Calculated properties

We ran HSE06 on monoclinic GaReO$_{4}$ (C2/m) and found that its computed smallest direct band-gap energy E$_{g}$,dir is 1.13 eV, its crystallographic density D$_{x}$ is 8.60 g/cc and its E$_{hull}$ (compound itself excluded from the hull) is 30 meV/atom. When rhombohedral Be$_{2}$Ga$_{5}$P$_{5}$Se$_{2}$ (R3m) is calculated with HSE06, the computed smallest direct band-gap energy E$_{g}$,dir is 2.54 eV, the crystallographic density D$_{x}$ is 4.11 g/cc and the E$_{hull}$ (compound itself excluded from the hull) is 38 meV/atom. When orthorhombic NiV$_{2}$O$_{6}$ (Pbcn) is calculated with HSEsol, the computed smallest direct band-gap energy E$_{g}$,dir is 3.95 eV, the crystallographic density D$_{x}$ is 3.77 g/cc and the E$_{hull}$ (compound itself excluded from the hull) is 9 meV/atom. We ran HSE06+D3 on tetragonal BeGeAs$_{2}$ (I-42d) and found that its computed smallest direct band-gap energy E$_{g}$,dir is 1.60 eV and its crystallographic density D$_{x}$ is 5.08 g/cc.